Simulation summary

Q: What does PBEsol give for MoPAs (Cmc21)?
A: The formation energy is -0.49 eV per atom.

Q: What does PBEsol give for cubic CaGa₃ (Pm3̄m)?
A: The formation energy is -0.33 eV per atom.